First-principles data

Compound & Symmetry & Functional & Mean Ca-site bond distance (CN = 16) [angstrom] \\
\hline
CaCu2Sn2 & C2/m & r²SCAN & 3.448 \\